Calculated properties

compound	symmetry	system	functional	largest lasting moment of a d shell in the paramagnet [μB]	largest instantaneous moment of a d shell [μB]	mass enhancement of the quasiparticles
CoCu5	C2/m	on the lattice of CoNi5	PBEsol+DMFT	0.782	1.505	1.961
Nb6AlPb	Pm-3	-	PBEsol+DMFT	0.171	1.746	1.145